Simulation summary

At the DD-PBE0 on HSE06 geometries level, B on Ga's site next to In on Ga's site in wurtzite GaN (P63mc) (charge +1, spin 1/2, about C1 symmetry, nucleus: Ga with 4 N at 1.93 to 1.95 Å, 1.93 Å from the atom with the most spin, the lower in isotropic coupling's size of 2 such) shows an e²qQ/h for ⁶⁹Ga of 12.5 MHz and a spin density integrated over the atom's Voronoi cell of -0.004 electrons.